| Crystal | Space group | Method | Absolute value of the nuclear quadrupole coupling constant of gold [MHz] | max. NQR freq. (Au) [MHz] |
|---|---|---|---|---|
| LaAuTe2 | #6 | r2SCAN+rVV10 | 670 | 336 |